Computed values

r2SCAN+SOC run on SrCaPtCuAl4 (Pm) (remark: doubtful: it includes the strain energy of another functional's geometry) finished: formation energy referenced to the Amm2 phases of Sr2PtCuAl4 and Ca2PtCuAl4 = 9.378 meV per atom